Calculated properties

Calculations on the (11$\bar{2}$0) face of trigonal Au$_{2}$AgInSb (P3m1) (thickness t = 8.6 Å) with MS-PBEl yield a D(E) averaged from about 0.2 eV below to about 0.2 eV above E$_{F}$ of 0.312 states/eV per atom.